## SbBN2 [C2/m], (100) biaxial strain, ε∥ = +2.4%, ε⊥ = 0
B3LYP results
computed bandgap: 1.25 eV

## Si2CO6 [C2]
MACE-MPA-0 (machine-learned potential) results
Hill shear modulus: 68.38 GPa
VRH Young's modulus: 163.6 GPa

## VCrSe2 [C2/m]
GGA-PBE results
volume per atom: 18.1 A^3/atom

## LiLaVAs2 [Pmmm], in the ferromagnetic phase
WC results
average DOS within approximately ±0.4 eV of the Fermi level: 0.617 states/eV per atom
spin polarization P close to the Fermi level: 23.10 %
maximum local spin moment: 1.754 μB